Simulation summary

## S-for-C substitution in the near-interface region of SiO2 on polar-oriented 4H-SiC, site bound to 4 Si in 4H-SiC, 1.2 Å from interface 1, where its (0001) silicon face meets SiO2
DFT-r2SCAN results
remark: one site in one model; a metastable level in HSE06; the same calculation in HSE06 missed its lab check
transition level above valence band of 4H-SiC (+2/+1): 2.08 eV
transition level above valence band of 4H-SiC (+1/0): 2.15 eV